Simulation summary

crystal & symmetry & functional & daylight through a 10 nm film [%] & width of hyperbolic range [eV] & mean interband ε2 from 800 to 2500 nm \\
\hline
BaAg$_{5}$ & P6/mmm & DFT-r2SCAN & 48 & 0.00 & 27 \\